* Si2 Ti1 in Cmcm, No. 63, C49 phase (a < c < b setting), uniaxial tensile stress along [010], all other stress components relaxed: PBEsol true tensile stress (at 30% tensile strain) 21.4 GPa
* Ni3 Si1 in Pm-3m, No. 221, L12, pulled along [110], free to relax laterally and in shear: PBEsol true tensile stress (at 1% tensile strain) 3.02 GPa, true tensile stress (at 2.5% tensile strain) 6.81 GPa
* N1 Ti1 in Fm-3m, No. 225, ordered substitutional alloy with Zr occupying 1/8 of the Ti sites, neutral Ti7ZrN8 cell of symmetry Fm-3m, in tension along [100], other stresses relaxed: r2SCAN true tensile stress (at 15% tensile strain) 32.6 GPa, true tensile stress (at 17.5% tensile strain) 31.9 GPa, true tensile stress (at 20% tensile strain) 30.8 GPa
* Ru1 Si1 in Pm-3m, No. 221, uniaxial strain εzz, z ⊥ (100), εxx = εyy = εxy = 0: PBEsol (remark: past the first instability in r2SCAN) true tensile stress (at 12% tensile strain) 37.9 GPa, true tensile stress (at 15% tensile strain) 39.9 GPa, true tensile stress (at 18% tensile strain) 41.6 GPa, true tensile stress (at 21% tensile strain) 43.1 GPa, true tensile stress (at 24% tensile strain) 44.4 GPa, true tensile stress (at 27% tensile strain) 45.6 GPa